First-principles data

With ωB97M-V//ωB97X-D3(BJ), we obtain for the gas-phase dissociation TaCl4(NMe2)⁺ → TaCl4⁺ + NMe2 (remark: not checked against measurements) a 0 K dissociation energy of 1.85 eV.